Simulation summary

orthorhombic VWO₅ (No. 31), with the lattice vectors of SnWO₅ by GGA-PBE (remark: doubtful) -> DOS near E_F (about ±0.4 eV) 0.191 states/eV per atom, spin polarisation in the vicinity of the Fermi level 73.92 %
monoclinic PbRu₃O₈ (No. 12), [001] axis strained uniaxially by -1% by GGA-PBE -> DOS near E_F (about ±0.4 eV) 0.625 states/eV per atom, strain energy 0.320 meV atom⁻¹, uniaxial normal stress (compression negative) -0.933 GPa
monoclinic Ti₅SnN₆ (No. 12), biaxial ε_∥ = +1.5%, (001) plane by r²SCAN -> DOS near E_F (about ±0.4 eV) 0.484 states/eV per atom
trigonal Co₃Ni₄Si₄ (No. 156) by r²SCAN -> DOS near E_F (about ±0.4 eV) 0.725 states/eV per atom